Simulation summary

## silicon on hafnium's site in a stack of monoclinic HfO2(010) sandwiched between TiN(001) electrodes with 3.7 more oxygen atoms per nm², 3.6 Å from the electrode's outer plane at interface 1, in the monoclinic HfO2, at a site bonded to 6 O, 9.4×10¹³ per cm²
DFT-r2SCAN results
remark: one site in one model; includes a wider rearrangement of the stack; only its sign was checked against measurements
ΔΦB,n (> 0 when the effective work function increases): -0.10 eV